Calculated properties

[r2SCAN meta-GGA] Mg2NiIr2Ga (space group Cmcm, orthorhombic), neutral point defect V_Mg: vacancy-induced change in total magnetic moment = 0.00 Bohr magnetons
[r2SCAN meta-GGA] Ca9As2S6 (space group P-31m, trigonal), neutral point defect V_S: vacancy-induced change in total magnetic moment = 0.00 Bohr magnetons
[r2SCAN meta-GGA] Ca2Al2O5 (space group Ima2), neutral O vacancy: vacancy-induced change in total magnetic moment = 0.00 Bohr magnetons
[r²SCAN+rVV10] KAgSe (space group P6_3/mmc, hexagonal), neutral point defect V_Ag: vacancy-induced change in total magnetic moment = 0.00 Bohr magnetons